When gallium monoarsenide (+4.5% uniaxial deformation along [001], cell otherwise fixed) is calculated with BLYP, the strain-induced change in total energy is 12.66 meV/atom and the uniaxial tensile stress (negative in compression) is 3.476 GPa.

We ran PET-MAD-S 1.6 (machine-learned potential) on Ag5YBa2S6 (C2/m, No. 12) (-0.5% (010) biaxial strain) and found that its strain-induced change in total energy is 0.356 meV/atom and its half-trace of the in-plane stress tensor (compression negative) is -0.499 GPa.

When In2ScYN4 (P2/m, No. 10) (+2.4% (001) biaxial strain) is calculated with TM, the strain-induced change in total energy is 15.99 meV/atom and the half-trace of the in-plane stress tensor (compression negative) is 8.381 GPa.

We ran PBEsol on ordered Mg0.5Zn0.5O (P3m1, No. 156) (+1.5% [0001] uniaxial strain) and found that its strain-induced change in total energy is 0.784 meV/atom and its uniaxial tensile stress (negative in compression) is 1.754 GPa.

When boron nitride (Fmm2, No. 42) (+1% (010) biaxial strain) is calculated with r²SCAN+rVV10, the strain-induced change in total energy is 5.835 meV/atom and the half-trace of the in-plane stress tensor (compression negative) is 10.75 GPa.

When Hg3SSe2 (P3m1, No. 156) (-1.6% [11-20] uniaxial strain) is calculated with PBE0, the strain-induced change in total energy is 1.395 meV/atom and the uniaxial tensile stress (negative in compression) is -0.921 GPa.

When ordered Ga0.5Al0.5N (R3m, No. 160) (+1% (0001) biaxial strain) is calculated with SCAN, the strain-induced change in total energy is 3.287 meV/atom and the half-trace of the in-plane stress tensor (compression negative) is 4.857 GPa.

When AgGaSe2 (P-4m2) (+2.4% uniaxial strain along [110]) is calculated with LAK, the strain-induced change in total energy is 1.032 meV/atom and the uniaxial tensile stress (negative in compression) is 0.607 GPa.

When In2O3 (R-3) (+2.25% shear strain between [11-20] and [1-100]) is calculated with LDA, the strain-induced change in total energy is 1.599 meV/atom and the shear component of the stress tensor is 1.706 GPa.

We ran GFN1-xTB (tight binding) on ordered Sn0.25Si0.75 (Pmmn, No. 59) (-0.75% (010) biaxial strain) and found that its strain-induced change in total energy is 1.180 meV/atom and its half-trace of the in-plane stress tensor (compression negative) is -1.034 GPa.

We ran PET-OMat-S (machine-learned potential) on alpha-cristobalite silicon(IV) oxide (-1% (100) biaxial strain) and found that its strain-induced change in total energy is 0.422 meV/atom and its half-trace of the in-plane stress tensor (compression negative) is -0.471 GPa.

We ran PBEsol on calcite-type gallium orthoborate (+1.6% [0001] uniaxial strain) and found that its strain-induced change in total energy is 1.494 meV/atom and its uniaxial tensile stress (negative in compression) is 3.663 GPa.